DFT results

| crystal | symmetry | case | functional | remark | substitution energy [eV] |
|---|---|---|---|---|---|
| chalcopyrite CuAlS2 | I-42d | Ni substituting for Al, 1 in 8 | TM | doubtful: it includes the strain energy of another functional's geometry | 2.54 |
| CaAu8Al4 | C2/m | Ge substituting for Al, 1 in 8 | MS1 | doubtful: it includes the strain energy of another functional's geometry | 1.36 |
| Nb-Ni compound NbNi5 | F-43m | tungsten incorporated on the niobium sublattice (W_{Nb}), sublattice concentration 1/4 | SG4 | - | 1.13 |
| Ga3AlN3P | R3m | As substituting for N, 1 in 12 | HSE | doubtful: it includes the strain energy of another functional's geometry | 1.04 |
| hafnium iridium arsenide Hf4IrAs | P4/mcc | phosphorus incorporated on the arsenic sublattice (P_{As}), sublattice concentration 1/4 | optPBE-vdW | doubtful: it includes the strain energy of another functional's geometry | -0.52 |
| B3 magnesium selenide | - | molybdenum incorporated on the magnesium sublattice (Mo_{Mg}), sublattice concentration 1/27 | r²SCAN | - | 4.74 |
| Pt-Al compound Pt3Al | P4/mbm | silver incorporated on the platinum sublattice (Ag_{Pt}) (site 2 of 3), sublattice concentration 1/24 | r²SCAN | - | 0.68 |
| titanium copper oxide Ti3Cu2O | P4132 | nickel incorporated on the copper sublattice (Ni_{Cu}), sublattice concentration 1/8 | r²SCAN+rVV10 | doubtful: it includes the strain energy of another functional's geometry | -0.37 |
| germanium(IV) nitride (Ge3N4) | P31c | copper incorporated on the germanium sublattice (Cu_{Ge}) (site 2 of 2), sublattice concentration 1/12 | DFT-LDA | doubtful: it includes the strain energy of another functional's geometry | 5.07 |
| Nb-Mo compound NbMo7 | P4/mmm | tungsten incorporated on the niobium sublattice (W_{Nb}), sublattice concentration 1/4 | WC | doubtful: it includes the strain energy of another functional's geometry | 0.40 |
| cadmium diarsenide (CdAs2) | I4122 | niobium incorporated on the cadmium sublattice (Nb_{Cd}), sublattice concentration 1/8 | MS2 | doubtful: it includes the strain energy of another functional's geometry | 1.63 |
| Sc4Ir7Ge6 | Im-3m | W substituting for Sc, 1 in 8 | r²SCAN+SOC | - | 4.35 |
| BaSi4O9 | P-6c2 | Ge substituting for O (2-fold site), 1 in 18 | HSE | doubtful: two programs disagree under PBEsol | 9.27 |
| ordered InP0.5Sb0.5 | P1 | germanium incorporated on the antimony sublattice (Ge_{Sb}) (site 2 of 2), sublattice concentration 1/9 | r²SCAN+SOC | doubtful: it includes the strain energy of another functional's geometry | 0.94 |
| molybdenum vanadium rhenium sulfide Mo2VReS8 | Cm | antimony incorporated on the sulfur sublattice (Sb_{S}) (site 6 of 8), sublattice concentration 1/16 | vdW-DF-cx | doubtful: it includes the strain energy of another functional's geometry | 0.89 |
| ZnBr2 | I-42d | Ga substituting for Zn, 1 in 10 | r²SCAN | - | 1.60 |
| palladium copper arsenide Pd6CuAs | C2/m | gold incorporated on the copper sublattice (Au_{Cu}), sublattice concentration 1/4 | HSE | - | 1.13 |
| hafnium telluride Hf3Te2 | I4/mmm | magnesium incorporated on the hafnium sublattice (Mg_{Hf}) (13-fold site), sublattice concentration 1/15 | rVV10 | - | 0.72 |
| indium gallium aluminum nitride In4GaAlN6 | R3 | oxygen incorporated on the nitrogen sublattice (O_{N}) (next to 4 In), sublattice concentration 1/12 | SOGGA | doubtful: it includes the strain energy of another functional's geometry | -2.09 |
| LiCd2AlSe4 | I-4 | Ga substituting for Al, 1 in 5 | r²SCAN | - | 0.85 |
| La8 N1 P3 S3 | R-3m | tellurium incorporated on the sulfur sublattice (Te_{S}), sublattice concentration 1/6 | MACE-MPA-0 (machine-learned potential) | - | 1.55 |
| gamma-titanium monoaluminide | P4/mmm | copper incorporated on the aluminum sublattice (Cu_{Al}), sublattice concentration 1/16 | TM | doubtful: it includes the strain energy of another functional's geometry | 0.82 |
| Ga1 In3 S4 Te2 | Cm | arsenic incorporated on the sulfur sublattice (As_{S}) (site 4 of 4), sublattice concentration 1/12 | GGA-PBEsol | - | 1.46 |
| scandium titanium rhodium boride Sc2TiRh5B2 | P4/mbm | phosphorus incorporated on the boron sublattice (P_{B}), sublattice concentration 1/8 | vdW-DF | doubtful: it includes the strain energy of another functional's geometry | 0.05 |
| calcium iridium oxide Ca5Ir3O12 | P-62m | indium incorporated on the iridium sublattice (In_{Ir}), sublattice concentration 1/6 | GGA-PBEsol | - | -0.76 |
| gold gallium telluride Au2GaTe3 | Cc | bromine incorporated on the tellurium sublattice (Br_{Te}) (site 3 of 3), sublattice concentration 1/18 | mBEEF | doubtful: it includes the strain energy of another functional's geometry | -0.36 |
| α-caesium tetraiodocadmate | P21/m | gold incorporated on the cadmium sublattice (Au_{Cd}), sublattice concentration 1/4 | optB86b-vdW | doubtful: it includes the strain energy of another functional's geometry | 2.25 |
| cubic perovskite strontium metasilicate | - | gold incorporated on the silicon sublattice (Au_{Si}), sublattice concentration 1/8 | DFT-LDA | doubtful: it includes the strain energy of another functional's geometry | 10.95 |
| kagome-staircase nickel orthovanadate | - | aluminum incorporated on the vanadium sublattice (Al_{V}), sublattice concentration 1/4 | BLYP | doubtful: it includes the strain energy of another functional's geometry | 1.61 |
| wurtzite-derived beryllium silicon nitride | - | sodium incorporated on the silicon sublattice (Na_{Si}), sublattice concentration 1/8 | r²SCAN | - | 9.32 |
| MoAl5 | R-3c | Zn substituting for Mo, 1 in 8 | r²SCAN | - | 2.99 |
| W-Mo-Co compound WMo5Co7 | R3m | niobium incorporated on the tungsten sublattice (Nb_{W}), sublattice concentration 1/4 | r²SCAN | doubtful | -0.52 |